First-principles data

Q: What does SCAN give for barium iron niobate (Ba₂FeNbO₆) (P4/mmm, No. 123) (remark: not the ground state; doubtful: it includes the strain energy of another functional's geometry)?
A: The ΔEf is -2.83 eV atom⁻¹.

Q: What does DFT (r2SCAN) give for ordered Sn₀.₃₇₅Si₀.₅Ge₀.₁₂₅ (R3, No. 146)?
A: The ΔEf is 0.32 eV atom⁻¹.

Q: What does DFT (PBEsol) give for lithium aluminum disulfide (LiAlS₂) (R3m, No. 160)?
A: The ΔEf is -1.14 eV atom⁻¹.

Task: estimate the DFT (PBEsol) result for ordered WGe₀.₅Si₁.₅ (Amm2, No. 38) (remark: doubtful: it includes the strain energy of another functional's geometry).
Answer: ΔEf -0.32 eV atom⁻¹

Task: estimate the DFT (PBE) result for ordered AlAs₀.₂₅P₀.₇₅ (P-43m, No. 215).
Answer: ΔEf -0.59 eV atom⁻¹

Q: What does DFT (LDA) give for Sr₂RuPbO₆ (C2/m, No. 12) (remark: doubtful: it includes the strain energy of another functional's geometry)?
A: The ΔEf is -2.08 eV atom⁻¹.

Q: What does DFT (PBEsol) give for Ag₃Pt (Pm-3m, No. 221)?
A: The ΔEf is 0.01 eV atom⁻¹.

Task: estimate the DFT (PBE) result for CoFe (P21/m).
Answer: ΔEf -0.02 eV atom⁻¹

Task: estimate the DFT (PBE) result for AgCuAs2Te2 (Pmn21).
Answer: ΔEf -0.02 eV atom⁻¹

Q: What does SevenNet-l3i5+D3(BJ) (machine-learned potential) give for BiSb₃Se₂Te₄ (Cm, No. 8)?
A: The ΔEf is -0.23 eV atom⁻¹.

Task: estimate the DFT (PBEsol) result for Hf₂TaC₃ (Immm, No. 71) (remark: doubtful: it includes the strain energy of another functional's geometry).
Answer: ΔEf -0.92 eV atom⁻¹

Task: estimate the DFT (LDA) result for a freestanding sheet of LiAgReI₆ (R3, No. 146) (1 layer) (remark: doubtful: it includes the strain energy of another functional's geometry).
Answer: ΔEf -0.52 eV atom⁻¹

Task: estimate the rev-vdW-DF2 result for a freestanding sheet of Ge₂Bi₂Se₅ (P-3m1, No. 164) (1 layer).
Answer: ΔEf -0.29 eV atom⁻¹

Q: What does PET-OMat-S (machine-learned potential) give for GeTe (Ibam) (remark: doubtful: it includes the strain energy of another functional's geometry)?
A: The ΔEf is -0.01 eV atom⁻¹.
When GeTe (R3m) is measured, the formation enthalpy is -33.5 kJ/mol.

Task: estimate the DFT (PBEsol) result for rocksalt zirconium nitride.
Answer: ΔEf -1.97 eV atom⁻¹
When it is measured, the formation enthalpy is -365.5 kJ/mol (298 K).

Task: estimate the DFT (r2SCAN) result for Sr₂Zr₂Ir₄Ga (C2/m, No. 12) (remark: doubtful: it includes the strain energy of another functional's geometry).
Answer: ΔEf -0.56 eV atom⁻¹

Task: estimate the DFT (PBE) result for ilmenite magnesium metastannate.
Answer: ΔEf -2.06 eV atom⁻¹

Task: estimate the DFT (LDA) result for AgCuF₄ (P2₁/c, No. 14) (remark: doubtful: it includes the strain energy of another functional's geometry).
Answer: ΔEf -1.36 eV atom⁻¹

Task: estimate the PW91 result for Hf2TiN2 (P2/m) (remark: doubtful: it includes the strain energy of another functional's geometry).
Answer: ΔEf -1.49 eV atom⁻¹

Q: What does DFT (PBEsol) give for Ta₄CN₃ (Fmm2, No. 42)?
A: The ΔEf is -1.11 eV atom⁻¹.

Q: What does DFT (PBEsol) give for Ru₂PtNi (P3m1, No. 156)?
A: The ΔEf is 0.03 eV atom⁻¹.

Q: What does PET-OMat-S (machine-learned potential) give for ditantalum nitride (Ta₂N) (P-3m1, No. 164)?
A: The ΔEf is -0.84 eV atom⁻¹.
In experiments on Ta2N (phase not stated), the formation enthalpy is -65 kcal/mol, or -0.94 eV/atom (298 K).

Task: estimate the DFT (PBEsol) result for Mg₂CdZnO₄ (P4mm, No. 99).
Answer: ΔEf -1.95 eV atom⁻¹

Task: estimate the PW91 result for Ta₂Mo (Fmmm, No. 69) (remark: doubtful: it includes the strain energy of another functional's geometry).
Answer: ΔEf -0.07 eV atom⁻¹